non-crystalline TiSi2O6, one NH3 molecule, most favorable site in one cell, center to nearest glass atom 2.3 Å before insertion, shortest contact after insertion 1.78 Å for H–O, no thermal motion
functional: r²SCAN+rVV10
remark: a learned potential made the glass; bonds of the glass change; counted from a lower form of the glass
harmonic wavenumber of the guest with the glass held still (7th highest mode): 700 cm-1
harmonic wavenumber of the guest with the glass held still (8th highest mode): 670 cm-1
harmonic wavenumber of the guest with the glass held still (9th highest mode): 410 cm-1
harmonic wavenumber of the guest with the glass held still (10th highest mode): 300 cm-1
harmonic wavenumber of the guest with the glass held still (11th highest mode): 210 cm-1
harmonic wavenumber of the guest with the glass held still (12th highest mode): 180 cm-1

non-crystalline La2O3, reaction La-O + HBr → La-Br + H-O of one molecule with one La-O bond, one 2.36 Å bond screened for low product energy, nearest neighbours 6 O for the attacked La and 3 La for the leaving O, whose remaining bonds lie 105° and 114° from this one
functional: r²SCAN+rVV10
remark: this method missed its lab check on reaction energies; a learned potential made the glass; other bonds change too; the search is unsure in glasses with a metal; the molecule falls apart with no barrier; the attacked bond doesn't fully break
free energy of reaction (each gas at 1 bar, 25 °C): -2.28 eV
free energy of reaction (each gas at 1 bar, 400 °C): -1.70 eV
free energy of reaction (each gas at 1 bar, 900 °C): -0.95 eV

BAs (boron monoarsenide) (space group F-43m), sheared along [1-10] on (111), cell otherwise free to relax
functional: PBEsol
remark: the same calculation in r2SCAN missed its lab check
ideal shear strength (first peak of the true stress): 20.1 GPa

interstitial O near the interface of amorphous SiO2 on amorphous InGaZnO4, 1.8 Å into the amorphous SiO2 from interface 1, bonded to 2 Si at charge +2, bonded to 2 Si at charge -2, Fermi level at the VBM of amorphous InGaZnO4, against O2 molecules
functional: HSE06
remark: one site in one model; includes a wider rearrangement of the stack; the defect moves or rebonds away from this site; not converged with the cell's size; not checked against measurements
formation energy (charge +1): 0.84 eV

tetragonal germanium oxide, point defect Tc_Ge, total spin moment of 3 μB in the 0 charge state and 2 μB in the -1 charge state
functional: HISS
remark: such barriers missed their lab check, and real ones can be far lower
classical capture barrier from the configuration-coordinate curves (electron capture at charge 0): 0.01 eV
Marcus capture barrier (electron capture at charge 0): 0.01 eV

the reaction Ru(CH2CHCHCH2)(PhEt)* → Ru(cyclo[C(CHCH3)CHCHCHCHCH])(CH2CHCHCH2)* + H* on Ru(0001) precovered with 7.5 H per nm², 1.59 nm² cell, PhEt: ethylbenzene
functional: harmonic transition-state theory on rev-vdW-DF2
remark: this method missed its lab check on clean surfaces' barriers; a bond is so stretched that an adsorbate may be little more than its pieces; may be too fast, as any rise to the separated fragments isn't counted
log10 of the forward rate constant in s⁻¹ (200 °C): 8.5
log10 of the forward rate constant in s⁻¹ (300 °C): 9.1
log10 of the forward rate constant in s⁻¹ (400 °C): 9.6

Ge(111):H, reaction GeH3SiH3(g) + H* → GeH3* + SiH4(g) (exchange with a surface group; the molecule's Ge atom gives one of its own H atoms to the leaving group, and takes the surface's) at a surface Ge atom, surface cell area 1.25 nm²
functional: ωB97M-V//r²SCAN+rVV10 with a CCSD(T) cluster correction
remark: not checked against measurements
adsorption energy before reaction (negative if bound): -0.29 eV
reaction energy (from the separated reactants to the separated products): -0.50 eV
reaction energy (from the separated reactants to the adsorbed products, before desorption): -0.67 eV
desorption energy of the gaseous product: 0.17 eV

scission of Si3H8* into SiH3SiH2* and SiH3* on Si-terminated MoSi2 (112) in its tetragonal form, precovered with 8.1 Cl atoms per nm², 1.24 nm² surface supercell
functional: rev-vdW-DF2
remark: this method missed its lab check on clean surfaces' barriers; the surface itself rearranges; the layer rearranges into a higher form than its reference, and a lower one may exist; the layer has a lower arrangement that the search missed; may include a further rebuilding of the surface; DFT didn't follow the whole path
reverse activation barrier from the separately adsorbed products: 1.98 eV

an intermediate of the gas-phase addition Nb((CH3)3CN)(N(CH3)2)3 + BCl3 → Nb(BCl2NC(CH3)3)(N(CH3)2)3Cl, singlet, with both the old and the new bonds
functional: r²SCAN-D4//ωB97X-D3(BJ)
remark: not checked against measurements
enthalpy at 298 K relative to the separated reactants: -134.7 kJ/mol

decomposition of adsorbed CHCH(CH)O to adsorbed CHCHO and adsorbed CH on the Rh(100) surface
functional: r²SCAN+rVV10//rev-vdW-DF2
remark: not checked against measurements
reaction energy (each species adsorbed separately): -1.69 eV

amorphous In-Ga-Zn oxide (In:Ga:Zn = 3:2:1), In atom (bonded to 5 O and 1 H; to 5 O without the defect; 1.85 Å from the defect) at interstitial H (charge -1; as H on metal; nearest metals Zn at 1.8 Å, In at 1.8 Å, In at 2.7 Å, Zn at 3.3 Å and Zn at 3.3 Å)
functional: HSE06 on r²SCAN geometries
remark: such values missed their lab check, which had only other elements; a learned potential made the glass; usually not the lowest form at this charge
quadrupole coupling C_Q of ¹¹⁵In: -307 MHz

zinc-blende GaP (space group F-43m), Be on Ga's site, charge -1, atom: Ga with 4 P at 2.35 to 2.37 Å, 3.8 Å from the defect
functional: r2SCAN
Bader charge of Ga (ground state): 0.79 e
change in the Bader charge of Ga (from the perfect crystal): -0.01 e

LaCl3 (10-10), ligand transfer Cl* + Al(CH3)3 → CH3* + AlCl(CH3)2, which hands CH3 to a top La atom (originally bonded to 8 Cl), surface unit cell of 1.96 nm²
functional: transition-state theory on r²SCAN+rVV10
remark: this method missed its lab check on barriers; a lower path may exist; the products lie above the transition state
log10 of the rate of crossing the barrier in s⁻¹ (from the gas at 1 Torr, per free site, 150 °C): -7.2
log10 of the rate of crossing the barrier in s⁻¹ (from the gas at 1 Torr, per free site, 250 °C): -6.0
log10 of the rate of crossing the barrier in s⁻¹ (from the gas at 1 Torr, per free site, 350 °C): -5.2
log10 of the rate constant of crossing the barrier in s⁻¹ (from the adsorbed state, 150 °C): -5.0
log10 of the rate constant of crossing the barrier in s⁻¹ (from the adsorbed state, 250 °C): -1.7
log10 of the rate constant of crossing the barrier in s⁻¹ (from the adsorbed state, 350 °C): 0.5

α-cristobalite SiO2(101) with 4.9 single silanols per nm², reaction O-H* + SiF4 → O-SiF3* + HF (first ligand exchange), 1.63 nm² cell
functional: transition-state theory on HSE06-D3(BJ)//r²SCAN+rVV10 with a ωB97M-V cluster correction
remark: r2SCAN+rVV10 missed its lab check on barriers
log10 of the rate constant of crossing the barrier in s⁻¹ (from the adsorbed state, 300 °C): 3.8
log10 of the rate constant of crossing the barrier in s⁻¹ (from the adsorbed state, 400 °C): 4.8

interstitial H near the interface of HfO2 on Ge(001), 5.3 Å into the Ge from interface 2, the lower (001) face of Ge against HfO2, bonded to 2 Ge at charge +1, bonded to 1 Ge at charge -1
functional: HSE06
remark: one site in one model; a metastable level; its depth differs with its charge; this method missed its lab check; includes rebonding
vertical level above valence band of Ge (charge +1 to 0): 0.76 eV
relaxation energy after the vertical transition (charge +1 to 0): 0.12 eV
vertical level above valence band of Ge (charge 0 to +1): 0.38 eV
relaxation energy after the vertical transition (charge 0 to +1): 0.26 eV
mass-weighted displacement ΔQ between the charge states (+1/0): 20.3 amu^½ Å

HfZrO4 (space group Pc), Ga on Hf's site next to La on Zr's site, polar orthorhombic phase, Hf and Zr in alternate (001) planes, charge -2, atom: O with 1 Ga at 1.88 Å, 1 Zr at 2.05 Å and 1 La at 2.27 Å, 1.9 Å from the defect
functional: r2SCAN
Bader charge of O (ground state): -1.31 e
change in the Bader charge of O (from the perfect crystal): 0.01 e

Si (elemental silicon), Sn_Si–Ni_i, total spin moment of 1 μB in the +1 charge state and 0 μB in the 0 charge state
functional: HSE06
remark: the pair isn't bound at some charges; such energies were too low in their lab check
vertical emission energy if radiative (electron capture at charge +1): 0.88 eV
vertical photoionization energy (electron release from charge 0): 1.07 eV
vertical emission energy if radiative (hole capture at charge 0): 0.07 eV
vertical photoionization energy (hole release from charge +1): 0.26 eV

H at an O vacancy near the interface of SiO2 with the polar faces of 4H-SiC, 5.0 Å into the a-SiO2 from interface 1, (0001) Si face of 4H-SiC in contact with SiO2
functional: r2SCAN
remark: one site in one model; not checked against measurements
binding energy (positive if bound) relative to a free H atom (charge +1 before and after): 4.22 eV
binding energy (positive if bound) relative to a free H atom (charge 0 before and after): 2.00 eV
binding energy (positive if bound) relative to a free H atom (Fermi level at the VBM of 4H-SiC): 3.28 eV
binding energy (positive if bound) relative to a free H atom (Fermi level at mid-gap of 4H-SiC): 2.00 eV
binding energy (positive if bound) relative to a free H atom (Fermi level at the CBM of 4H-SiC): 2.00 eV

ferroelectric orthorhombic hafnium dioxide, C_O–Ta_Hf, charge 0, spin 1/2, on the O site with 3 Hf at a mean 2.10 Å, about C1 symmetry, nucleus: O with 3 Hf at 2.03 to 2.13 Å, 2.91 Å from the atom with the most spin
functional: HSE06
remark: this charge is never the stable one; the electron may be partly the host's own
principal ¹⁷O hyperfine value (smallest in size): -6.03 MHz
principal ¹⁷O hyperfine value (middle in size): -6.04 MHz
principal ¹⁷O hyperfine value (largest in size): -14.3 MHz
core-polarization part of the isotropic ¹⁷O hyperfine coupling: 2.03 MHz

monoclinic zirconium oxide (space group P2_1/c), C_O–C_O, charge -1, spin 1/2, on the O site with 4 Zr at a mean 2.21 Å and the O site with 3 Zr at a mean 2.09 Å, about C1 symmetry, nucleus: Zr with 5 O at 2.04 to 2.51 Å and 2 C at 2.14 to 2.18 Å, 2.18 Å from the atom with the most spin
functional: HSE06
remark: hardly checked against measurements for such a metal; this charge is never the stable one; the orbital term is left out, and may be large; the isotropic part lacks core polarization
axial ⁹¹Zr hyperfine coupling b (A∥ = a + 2b): 0.70 MHz

BN (boron nitride) (space group F-43m), Si_B–Vac_B, q = -1, S = 1/2, approximate Cs symmetry
functional: DD-PBE0 on HSE06 geometries
net spin on all the B atoms: -0.01 electrons
net spin on all the N atoms: 1.01 electrons
net spin on all the Si atoms: 0.00 electrons

protolytic elimination of HCl from Rh(CH3O)Cl2 + CH3OH to form Rh(CH3O)2Cl in the gas phase
functional: collision-limit rate theory on PW6B95-D3(BJ)//ωB97X-D3(BJ)
remark: the same calculation in ωB97M-V missed its lab check on rates; no saddle was found, and the real rate may be far lower
log10 of an upper bound on the rate constant in cm³ molecule⁻¹ s⁻¹ (100 °C, high-pressure limit): -15.0
log10 of an upper bound on the rate constant in cm³ molecule⁻¹ s⁻¹ (200 °C, high-pressure limit): -14.0
log10 of an upper bound on the rate constant in cm³ molecule⁻¹ s⁻¹ (300 °C, high-pressure limit): -13.4
log10 of an upper bound on the rate constant in cm³ molecule⁻¹ s⁻¹ (400 °C, high-pressure limit): -12.9

4H-carborundum, Mg_Si–N_C, 4H polytype, charge 0, spin 1/2, on the hexagonal site of C and the quasi-cubic site of Si, about C1 symmetry, nucleus: C with 4 Si at 1.88 to 1.90 Å, 2.88 Å from the atom with the most spin, the higher in isotropic coupling's size of 2 such
functional: HSE06
isotropic ¹³C hyperfine coupling a: 13.3 MHz
axial ¹³C hyperfine coupling b (A∥ = a + 2b): 6.74 MHz
net spin on the atom (in its Voronoi cell): 0.060 electrons
net s spin on the atom (in its PAW sphere): 0.003 electrons
net p spin on the atom (in its PAW sphere): 0.036 electrons

loss of one CH3CH(CH2)CH3 ligand from Al(CH3CH(CH2)CH3)2F* to form Al(CH3CH(CH2)CH3)F* and CH3CH(CH2)CH3* on aluminum-terminated Ni2Al3(10-11)
functional: RPBE//rev-vdW-DF2
remark: this method puts whole depositions too far uphill
reaction energy (each species adsorbed separately): -0.32 eV